Calculated properties

crystal  space group  system  method  remark  maximum site-projected spin moment [Bohr magnetons]
IrPt2Cu3 intermetallic  P3m1  -  DFT-PBE  doubtful: the k-mesh, or the interpolation on it, may be too coarse  0.404
FeNiTi2O6  R3  -  DFT-PBE  -  3.502
Ni23B6  Fm-3m  -  DFT-PBE  -  0.426
Sc4Y4Si4O19F  P1  -  DFT-r2SCAN  -  0.226
EuTiO3 (europium titanate)  I4/mcm  -  DFT-HSE06  -  6.682
Al2Rb2As2O7  Imm2  N substituting for O (3-fold site), 14.3% N-doped  DFT-r2SCAN  doubtful  0.566
PdNiAuAg  Cm  -  DFT (LDA)  -  0.368
ilmenite-type zinc metastannate  -  Bi substituting for Sn, 1-in-8 replacement  DFT (LDA)  -  0.190
(11-20) VTl2CS surface  P-6m2  6.9-Å-thick slab  DFT-PBE  -  1.032
ordered Hf0.25Zr0.75O2  I-42m  Nb substituting for Zr (site 1 of 2), 1-in-12 replacement  DFT-r2SCAN  doubtful: differences from other cells or methods may come from unequal k-meshes, smearings or other settings  0.466
MnS2 (manganese disulfide)  Fd-3m  Cr substituting for Mn, 25% Cr-doped  DFT-PBEsol  -  2.679
EuO  Fm-3m  (110) surface, 5.3 Å film  DFT-PBEsol  -  6.634